platinum dibismuthide (space group P-3m1), C2/m symmetry prior to optimization | PBEsol | formation energy: -0.20 eV/atom
C2 Hf1 Si1 (space group P6_3mc) | WC | formation energy: -0.03 eV/atom
Au1 In2 (space group P-3m1) | PBEsol | formation energy: -0.14 eV/atom [measured: Au1 In2 (Fm-3m): formation enthalpy = -18 kcal/mol (298.15 K)]
Ag2 Br5 Cs2 I1 (space group Fmm2) | PBEsol (remark: doubtful: it includes the strain energy of another functional's geometry) | formation energy: -1.03 eV/atom
BaCaTi2O6 (space group Pm) | MACE-MPA-0 (machine-learned potential) | formation energy: -3.22 eV/atom
C1 F5 Y3 (space group P-62m) | PBE (remark: doubtful: it includes the strain energy of another functional's geometry) | formation energy: -2.85 eV/atom
Al2 Cu2 Ga1 (space group P3m1) | PBEsol | formation energy: -0.14 eV/atom
Al1 Ga1 In2 O6 (space group R3) | LDA (remark: doubtful: it includes the strain energy of another functional's geometry) | formation energy: -2.44 eV/atom
B2 N1 P1 (space group P-6m2) | rev-vdW-DF2 | formation energy: 0.11 eV/atom
Au3 Co3 Fe2 (space group Pmmm) | PBE | formation energy: 0.14 eV/atom
CrCl2 (space group Pnn2) | PBEsol | formation energy: -0.95 eV/atom [measured: CrCl2 (Pnnm): formation enthalpy = -94.56 kcal/mol (298 K)]
Bi8 Se3 Te1 (space group P3m1) | LDA | formation energy: -0.15 eV/atom
Ge1 Hf2 O8 Si1 (space group I-4m2) | r²SCAN (remark: doubtful: it includes the strain energy of another functional's geometry) | formation energy: -3.19 eV/atom
WMoB4 (space group P-3m1), P-3m1 order with 0% unlike pairs | PBEsol | formation energy: -0.43 eV/atom
C2 Nb1 Zr1 (space group R-3m) | PET-MAD-S 1.6 (machine-learned potential) | formation energy: -0.89 eV/atom
Al5 N6 Sc1 (space group P3m1) | MACE-MPA-0 (machine-learned potential) | formation energy: -1.43 eV/atom